DFT results

Compound & Symmetry & Method & Reflectance at 450 nm [%] & Reflectance at 550 nm [%] & Reflectance at 633 nm [%] & Reflectance at 650 nm [%] \\
\hline
Ba2ZnIn3 & Cm & DFT-r2SCAN & 58 & 56 & 55 & 55 \\